First-principles data

crystal & space group & system & functional & remark & result \\
\hline
a-InGaZnO (In:Ga:Zn = 2:1:2) with one O atom replaced by F & - & mean over sites, Fermi level at the conduction band minimum, against ½F2 and ½O2 & HISS & a learned potential made the glass; not checked against measurements; some sites trap no further electrons; some of its traps are shallow in r2SCAN, and may ionise in a larger cell & formation energy in charge state -1 0.65 eV \\
Cu$_{2}$Al$_{3}$ intermetallic & P$\bar{3}$m1, #164 & - & RPBE + Boltzmann transport & the same calculation in r2SCAN missed its lab check & phonon-limited electrical resistivity along a at 373 K 10.6 uOhm cm; electron-phonon resistivity at 373 K along [001] 12.8 uOhm cm; phonon-limited electrical resistivity at 373 K, averaged over directions 11.3 uOhm cm \\
short-circuited Pt(001)/PbTiO$_{3}$(001)/Pt(001) capacitor with a tetragonal P4mm film & - & 17 cation planes thick, ending in TiO2, fcc Pt strained to fit the film, abrupt single-domain model, with Zr in place of all the outermost cations at its top interface, polarized away from the top interface & PBEsol on r2SCAN+rVV10 geometries & not checked against measurements & top-interface CBO shift from the stoichiometric-interface value -0.25 eV \\
isolated neutral Sr–Rh atom pair & - & lowest electronic state found, relative to the separate atoms & scalar-relativistic CCSD(T) & not checked against measurements & potential energy of interaction with the atoms 0.45 Å apart 3487.3 eV; potential energy of interaction with the atoms 0.5 Å apart 2502.9 eV; potential energy of interaction with the atoms 0.6 Å apart 1402.8 eV; potential energy of interaction with the atoms 0.7 Å apart 843.2 eV; potential energy of interaction with the atoms 0.8 Å apart 515.1 eV; potential energy of interaction with the atoms 0.9 Å apart 310.8 eV \\
Ag in place of one Ru atom 4.3 Å below the Al-terminated RuAl(100) surface & - & - & r2SCAN+rVV10 on rescaled rev-vdW-DF2 geometries & the same calculation in rev-vdW-DF2 missed its lab check on pure metals & substitution energy of Ag for Ru relative to bulk Ag and bulk Ru 0.53 eV \\
gaseous SeH(OiPr) & - & name: hydrido(isopropoxo)selenium & ωB97X-D3(BJ) & - & ZPVE 2.904 eV \\
the gas-phase ion-pair formation e⁻ + Si(CH2tBu)(OMe)3 → Si(CH2tBu)(OMe)2⁺ + OCH3⁻ + e⁻ & - & - & PBE0-D3(BJ)//ωB97X-D3(BJ) & not checked against measurements & minimum energy thermochemically required for the reaction at 0 K 9.24 eV \\
one sulfur atom incorporated on the silicon sublattice of CoSi at 0.6 Å below the Co/Si-terminated (100) face & - & S relaxes off the site & rev-vdW-DF2 & this method missed its lab check on pure metals & E$_{segr}$ from a like site at 4.4 Å depth to this site (negative if exothermic) -1.47 eV \\
initially bare AlN(10-10), after adsorbing 6.5 H per nm² & - & reaction 1/2 H2(g) → H(surface), 0.93 nm² cell & r2SCAN+rVV10 & not checked against measurements & mean energy change of the reaction on going from zero to this coverage -0.88 eV; coverage-averaged reaction energy, 4.3 nm⁻² → this coverage -0.75 eV \\
HfZrO4 & Cmmm & P on Hf's site & r2SCAN with HSE06 band edges & this method missed its lab check on levels & 0–0 transition energy for hole capture starting from charge state -1 2.93 eV; relaxation energy for hole capture in charge state -1 1.35 eV; mean phonon energy ħω for hole capture at q = -1 75 meV; HR factor S, lower limit (h⁺ capture, charge state -1) 18.1; classical nonradiative hole-trapping barrier (defect charge -1 before capture) 0.46 eV; full width at half maximum of the emission band at 300 K for hole capture at charge -1 0.79 eV \\
amorphous Si$_{3}$N$_{4}$ network & - & reaction Si-N + H2S → Si-SH + H-N of one molecule with one Si-N bond, at one 1.65 Å bond picked for a low transition state and for a low product, with the attacked Si bonded to 4 N, and the leaving N to 3 Si at angles of 118° and 132° to the bond & rev-vdW-DF2 on r2SCAN+rVV10 geometries & the same calculation in r2SCAN+rVV10 missed its lab check on reaction energies; a learned potential made the glass; the molecule splits at another bond first; the attacked bond doesn't fully break & Δ$_{r}$E relative to the infinitely separated molecule and glass, negative if exoergic 0.38 eV \\
gaseous Ta(NH2)4⁻ & - & singlet, anion of: tetraamidotantalum & ωB97X-D3(BJ) & the ion is at best metastable & Hirshfeld charge on Ta 0.13 e; charge on each amido ligand (Hirshfeld) -0.28 e \\
α-GaN & - & gallium-arsenic pair (Ga$_{i}$–As$_{N}$), charge +1, atom: Ga with 2 N at 1.96 to 1.97 Å, 3 Ga at 2.15 to 2.67 Å and 1 As at 2.43 Å, part of the defect & HSE06 ΔSCF on r2SCAN geometries & such values missed their lab check, which had only other elements & binding-energy shift of the Ga 2p photoemission peak from its position in the defect-free material 0.44 eV \\
L21 Rh$_{2}$CuSn & - & r2SCAN structure & LAK & - & product of bulk resistivity and electron mean free path, ρ₀λ, for constant mean free path 13.4 ×10⁻¹⁶ Ω m² \\
the reaction CH2CCH* → CH2C* + CH* on Al-terminated θ-CuAl2(001) & - & - & harmonic transition-state theory on rev-vdW-DF2 & this method missed its lab check on barriers & log10 of the forward rate constant in s⁻¹ at 200 °C -4.8; log10 of the forward rate constant in s⁻¹ at 300 °C -1.5; log10 of the forward rate constant in s⁻¹ at 400 °C 0.8; lg(k$_{rev}$/s⁻¹) at 300 °C, site-normalised, unit coverages -1.2 \\
product complex of the gas-phase protolysis Rh(acac)(cod) + HCl → Rh(cod)Cl + Hacac & - & singlet; Hacac: acetylacetone (enol), acac: acetylacetonate, cod: 1,5-cyclooctadiene & PBE0-D3(BJ)//ωB97X-D3(BJ) & not checked against measurements & enthalpy relative to the separated reactants at 298 K -50.2 kJ/mol \\
RhCl(CO)$_{2}$(ads) → RhCl(CO)(ads) + CO(ads) on O-covered Rh(111), initial O coverage 9.9 atoms nm⁻² & - & surface cell area 1.01 nm² & rev-vdW-DF2 & this method missed its lab check on clean surfaces' barriers; the layer rearranges into a higher form than its reference, and a lower one may exist; the search may have missed a lower arrangement of the layer; the barrier may be far too high, as the top wasn't joined to the reactant; no saddle, as the path falls straight to the products & energy barrier of the proposed pathway from the adsorbed reactant 1.04 eV; apparent activation energy along the proposed path, relative to the reactant in the gas phase -0.91 eV \\
bare TiN(100) & - & reaction acetone → C3H5O* + H* (by C-H scission, with the H going to the surface's N), 1.16 nm² cell, gas at 10 Pa & transition-state theory on rev-vdW-DF2//r2SCAN+rVV10 & this method missed its lab check on sticking probabilities; its electronic state is in doubt; the product can fall back, so it assumes a further step that takes 1 s; with estimated vibrations & log10(net TOF / s⁻¹) at 150 °C, without competing reactions -6.8; log10(net TOF / s⁻¹) at 250 °C, without competing reactions -8.1; log10(net TOF / s⁻¹) at 350 °C, without competing reactions -9.0; log10(net TOF / s⁻¹) at 450 °C, without competing reactions -9.6 \\
clean (0001) surface of the α polymorph of Al$_{2}$O$_{3}$ & - & reaction SiMe3Cl → SiMe3* + Cl* (dissociative adsorption), 1.37 nm² cell & HSE06-D3(BJ)//r2SCAN+rVV10 & not checked against measurements & reactant adsorption energy (negative if bound) -1.31 eV; E(product) − E(separated reactants) -2.03 eV; E$_{rxn}$ at the most stable site found (product vs. separated reactants) -2.34 eV \\
gas-phase reaction SiH2(PH3) → SiH2 + PH3 & - & - & r2SCAN-D4//PBE0-D3(BJ) & not checked against measurements & DH_298 (bond dissociation enthalpy) 126.1 kJ/mol \\
freestanding HfO$_{2}$ membrane with (110) faces and 8 cation layers, derived from the polar oIII polymorph (Pca2_1) & - & polar axis c, with 3 NH3 taken up on each face per 36 Å² cell & r2SCAN+rVV10 & not checked against measurements & average bond distance in metal layer 1 counting inward from the surface (mean of top and bottom) 2.117 Å; average bond distance in metal layer 2 counting inward from the surface (mean of top and bottom) 2.133 Å; average bond distance in metal layer 3 counting inward from the surface (mean of top and bottom) 2.126 Å; average bond distance in metal layer 4 counting inward from the surface (mean of top and bottom) 2.130 Å \\
SiF(ads) on Ir(211) & - & 1.09 nm² cell & r2SCAN+rVV10//rev-vdW-DF2 & - & integral formation energy per adsorbate at 0.9 nm⁻² coverage, vs. HF(g), SiH$_{4}$(g) and H$_{2}$(g) -4.48 eV; integral formation energy per adsorbate at 3.7 nm⁻² coverage, vs. HF(g), SiH$_{4}$(g) and H$_{2}$(g) -4.23 eV; integral formation energy per adsorbate at 4.6 nm⁻² coverage, vs. HF(g), SiH$_{4}$(g) and H$_{2}$(g) -4.05 eV; integral formation energy per adsorbate at 5.5 nm⁻² coverage, vs. HF(g), SiH$_{4}$(g) and H$_{2}$(g) -3.94 eV; integral formation energy per adsorbate at 7.3 nm⁻² coverage, vs. HF(g), SiH$_{4}$(g) and H$_{2}$(g) -3.74 eV; integral formation energy per adsorbate at 9.1 nm⁻² coverage, vs. HF(g), SiH$_{4}$(g) and H$_{2}$(g) -3.52 eV \\
gaseous TaOBr2⁺ & - & singlet, cation of: dibromooxotantalum & ωB97X-D3(BJ) & - & Hirshfeld charge on Ta 1.05 e; Hirshfeld charge on O -0.25 e; Hirshfeld net atomic charge on each bromine 0.10 e \\
transfer of one CH$_{3}$ group from adsorbed Al(Me-amd)(CH$_{3}$)$_{2}$ to the Al/Ir-terminated IrAl(110) surface to leave adsorbed Al(Me-amd)(CH$_{3}$) & - & Me-amd: N,N'-dimethylacetamidinate & RPBE//rev-vdW-DF2 & this method puts whole depositions too far uphill & reaction energy with each species adsorbed separately -0.62 eV \\
wurtzite Al0.67Sc0.33N with B on 16.7% of the cation sites & - & (0001) film at +3% biaxial strain, one quasi-random Al24Sc16B8N48 cell & r2SCAN+rVV10 & not checked against measurements & stiffened longitudinal acoustic velocity along c 8.14 km/s \\
m-ZrO$_{2}$ & - & sulfur-for-oxygen substitution (S$_{O}$), in its lowest form at each charge & HSEsol & not checked against measurements & ΔV$_{rel}$ (q = +2, E$_{F}$ = E$_{V}$) 4.6 Å^3; relaxation volume at charge +2, Fermi level at the bottom of the conduction band 6.8 Å^3; ∂E^f/∂ε$_{biax}$, (001) plane, tensile ε > 0, q = +2, E$_{F}$ = VBM -179 meV/%; slope of defect formation energy vs. tensile strain, uniaxial stress along [100], charge +2, Fermi level at the valence band edge 14 meV/% \\
TiSi$_{2}$(131) surface step SiHCl$_{3}$(ad) → SiHCl$_{2}$(ad) + Cl(ad) (Strukturbericht C54, Si/Ti-terminated, cell edges a < b < c) & - & - & r2SCAN+rVV10//rev-vdW-DF2 & not checked against measurements & reaction energy with each species adsorbed separately -2.09 eV \\
gas-phase reaction GeH3(iBu) → GeH3 + iBu & - & - & PBE0-D3(BJ) & - & initial-state Ge-C bond length for the ligand that is lost 1.955 Å; total Wiberg-Mayer bond index to the leaving ligand 0.94; relaxed stretching force constant of the bond being broken 251 N/m; q$_{Bader}$(LG), reactant (LG = leaving group) -0.33 e; unrelaxed electronic dissociation energy 356 kJ/mol \\
clean Cu(111) & - & reaction HCOOH → O2CH* + H* (by O-H scission), 0.88 nm² cell & optB88-vdW//r2SCAN+rVV10 & not checked against measurements & reaction energy from the separated reactants to the adsorbed products -0.78 eV \\
the gas-phase dissociative ionization e⁻ + SnCl2(NCMe) → SnCl(NCMe)⁺ + Cl + 2 e⁻ & - & NCMe: acetonitrile & PBE0-D3(BJ)//ωB97X-D3(BJ) & not checked against measurements & minimum energy thermochemically required for the reaction at 0 K 9.94 eV \\
gas-phase reaction LaCl2(SH) → LaCl2 + SH & - & - & ωB97M(2)//PBE0-D3(BJ) & not checked against measurements & DH_298 (bond dissociation enthalpy) 388.2 kJ/mol \\
Σ7 (321)[-111] symmetric tilt grain boundary in bcc Mo & - & pulled along its normal at 0 K with the lateral lattice held, 30-site bicrystal 2.7 Å across at its narrowest with boundaries 13 Å apart, 450 eV cutoff, strain counted from the clean bicrystal's length & r²SCAN & - & distance between the Mo-Mo neighbours that the load stretches most (at the highest stress) 3.19 Å; radius of the largest void, to the nearest nucleus (at the highest stress) 2.3 Å; largest lateral slip between neighbouring atoms (at the highest stress) 0.2 Å \\